Calculated properties

We ran PBEsol on AgCu in P4/mmm and found that its enthalpy of formation is 0.09 eV per atom. When Mn2Fe5Ni in Imm2 is calculated with MACE-MPA-0 (machine-learned potential), the polycrystalline shear modulus in the Voigt-Reuss-Hill approximation is 76.25 GPa, the Hill Young's modulus E_H is 192.7 GPa, the Poisson's ratio from the Hill-averaged bulk and shear moduli is 0.263, the polycrystalline longitudinal sound velocity is 5.275 km/s, the polycrystalline shear wave velocity is 2.990 km/s and the θ_D from elastic constants is 446.5 K. We ran HSE03 on Rh2ZnPdBi8 in I4/mmm and found that its cell volume per atom is 25.9 Å^3/atom. We ran HSE06 on BaAl2Ga2O7 in P63/m (at 4.5 GPa) and found that its calculated lowest direct band-gap energy E_dir is 6.027 eV, its orientationally averaged effective hole mass (harmonic average) is 2.123 mₑ, its polycrystalline shear modulus in the Voigt-Reuss-Hill approximation is 82.97 GPa, its Hill Young's modulus E_H is 215.4 GPa, its elastic stiffness constant C11 is 286.5 GPa and its elastic stiffness constant C12 is 142.6 GPa. We ran HSE06+D3 on acetonitrile in Cmc2_1 (at 3 GPa) and found that its calculated E_gap is 7.56 eV. When La4ZnCd2HgSi4 in C2 (at 1.5 GPa) is calculated with PET-OMAD-S (machine-learned potential), the cell volume per atom is 23.0 Å^3/atom. We ran PBEsol on Cs2SiH6 in Fm-3m (-2% uniaxial strain along [001]) and found that its conduction-band effective mass is 0.42 mₑ. When Mg2ZnHgTe4 in Amm2 is calculated with AK13, the conduction-band effective mass is 0.19 mₑ.